Calculated properties

an O vacancy with added S near the interface of amorphous SiO2 on amorphous InGaZnO4 (model 2), 0.4 Å into the amorphous SiO2 from interface 1
functional: HSE
remark: one site in one model; a metastable level; the defect moves or rebonds away from this site; includes a wider rearrangement of the stack; this method missed its lab check
trap energy ET − EV for the +2/+1 transition, with respect to the a-InGaZnO4 valence band: 1.68 eV

O-site C with added H close to the a-Al2O3/a-InGaZnO4 interface, 1.2 Å into the a-InGaZnO4 from interface 1
functional: HISS
remark: one site in one model; a metastable level in HSE06; the passivant doesn't stay bonded at the defect; includes a wider rearrangement of the stack; an unsure charge correction; its depth differs with its charge; the same calculation in HSE06 missed its lab check
trap energy ET − EV for the +6/+5 transition, with respect to the a-InGaZnO4 valence band: 1.40 eV